Computed values

AgZn2InTe4 [I-42m] by r2SCAN meta-GGA -> electronic contribution to the dielectric constant from r2SCAN 8.69
Na2W2O7 [Cmc21] by r2SCAN meta-GGA -> electronic contribution to the dielectric constant from r2SCAN 4.30
spinel ZnIn2O4 [Fd-3m] by r2SCAN meta-GGA -> electronic contribution to the dielectric constant from r2SCAN 4.22
kesterite-type Cu2ZnSiTe4 by r2SCAN meta-GGA -> electronic contribution to the dielectric constant from r2SCAN 11.00